Computed values

## amorphous 3:2:1 indium-gallium-zinc oxide, Ga atom (bonded to 4 O; to 5 O without the defect; 2.14 Å from the defect) at an O vacancy holding one H (charge +1; as H on metal; the missing O was bonded to 2 In and 2 Ga; nearest metals Ga at 2.1 Å, In at 2.2 Å, In at 2.2 Å, Ga at 2.4 Å and In at 3.5 Å)
r2SCAN meta-GGA results
remark: such values missed their lab check; a learned potential made the glass
quadrupole coupling C_Q of ⁷¹Ga: 9.6 MHz
field-gradient asymmetry η: 0.70